low-density a-InGaZnO4 (ρ = 5.53 g/cm³), In atom (bonded to 5 O and 1 H; to 5 O without the defect; 2.04 Å from the defect) at interstitial H (charge -1; as H on metal; nearest metals In at 1.9 Å, In at 2.0 Å, In at 3.6 Å, In at 3.7 Å and In at 3.7 Å) by r2SCAN (remark: such values missed their lab check, which had only other elements; a learned potential made the glass; usually not the lowest form at this charge) -> C_Q(¹¹⁵In) -206 MHz, EFG tensor asymmetry 0.68